Simulation summary

Formula & Case & Theory & Remark & Energy of substitutional In above the most favourable In configuration there [eV] & Energy of substitutional In paired with an Ru-site vacancy, relative to the lowest-energy In state there [eV] \\
\hline
In diffusion along the coincidence interface between Ru (0001) and the Ti-terminated (111) face of TiN & 16:13 coincidence cell, rotation angle 13.9°, TiN strained by 0.3% and 0.3% & RPBE & the same calculation in r2SCAN missed its lab check; an idealized interface & 0.00 & 1.24 \\